Computed values

Formula  Symmetry  Case  Theory  Remark  Result
β-Ga2O3  -  cobalt dopant on a gallium site, at the Ga site with 6 O neighbors (average distance 2.00 Å), spin moment 2 μB in the 0 charge state and 3 μB in the -1 charge state, with the 0 charge state in a metastable structure  HISS  a lower electronic state was found; the host also self-traps holes; such barriers missed their lab check, and real ones can be far lower  E_b (Marcus), hole capture, q = -1 0.24 eV
β-CSi  -  copper dopant on a silicon site, overall spin moment 3 μB when the defect charge is 0, 2 μB when it is -1  r²SCAN  the spin is unsure; such barriers missed their lab check, and real ones can be far lower  Marcus-theory energy barrier to electron capture, initial charge 0 0.17 eV; classical activation energy for hole capture at charge -1, from the CC diagram 0.85 eV; E_b (Marcus), hole capture, q = -1 0.75 eV
α-quartz O2Si  -  defect pair of an aluminum dopant on a silicon site and fluorine in an interstitial position, overall spin moment 1 μB when the defect charge is -1, 0 μB when it is -2  r²SCAN  it has rearranged away from the named sites; the pair isn't bound at some charges; other motions may carry the capture; such barriers missed their lab check, and real ones can be far lower  E_b (Marcus), hole capture, q = -2 0.22 eV
beta-N4Si3  -  defect pair of a phosphorus dopant on a silicon site and oxygen in an interstitial position, net magnetization 0 μB (q = +1), 1 μB (q = 0), metastable geometry for q = 0  HISS  the pair isn't bound at some charges; the carrier changes its orbital on the way; such barriers missed their lab check, and real ones can be far lower  Marcus-theory energy barrier to electron capture, initial charge +1 0.01 eV; classical activation energy for hole capture at charge 0, from the CC diagram 1.23 eV; E_b (Marcus), hole capture, q = 0 1.23 eV
monoclinic HfO2  -  defect pair of a magnesium dopant on a hafnium site and hydrogen in an interstitial position, overall spin moment 0 μB when the defect charge is +1, 1 μB when it is 0  DD-r2SCAN  one charge is never the lowest (negative U); one vibration describes it poorly; from an extrapolated curve; such barriers missed their lab check, and real ones can be far lower  Marcus-theory energy barrier to electron capture, initial charge +1 0.07 eV
diamond cubic Si  Fd-3m  Au on Si's site next to interstitial vanadium (V, which isn't a vacancy), net spin 1 μB at charge +1 and 2 μB at charge 0  HSE  may be a broken-symmetry spin state; such barriers missed their lab check, and real ones can be far lower  E_b (Marcus), hole capture, q = 0 0.14 eV
wurtzite AlN  P63mc, No. 186  defect pair of a scandium dopant on an aluminum site and hydrogen in an interstitial position, net magnetization 0 μB (q = +1), 1 μB (q = 0), metastable geometry for q = 0  DD-r2SCAN  one charge is never the lowest (negative U); such barriers missed their lab check, and real ones can be far lower  Marcus-theory energy barrier to electron capture, initial charge +1 0.01 eV
ordered Hf0.5Zr0.5O2  Pc, No. 7  rhodium dopant on a hafnium site, overall spin moment 1 μB when the defect charge is 0, 0 μB when it is -1  HISS  the host also self-traps holes; such barriers missed their lab check, and real ones can be far lower  E_b (Marcus), hole capture, q = -1 0.43 eV